Simulation summary

Formula & Space group & System & Theory & Remark & Result \\
\hline
Ti5Nb & Amm2 & (110) surface, 7.8 Å film & DFT (PBEsol) & - & surface energy 2.1 J/m² \\
monoclinic Y$_2$CoSi$_2$ & No. 12 & - & HSE06 hybrid DFT & doubtful: it includes the strain energy of another functional's geometry & energy of formation -0.8 eV per atom \\
MgTiAuAg & F-43m & - & r2SCAN meta-GGA & - & energy of formation -0.3 eV per atom \\
orthorhombic CaV$_3$Sb$_4$ & No. 69 & Nb atom occupying a vanadium lattice site ($\mathrm{Nb_{V}}$) (site 1 of 2), 1 out of 12 & HSE03 & - & density of states within about 0.4 eV of the Fermi level 0.611 states/eV per atom \\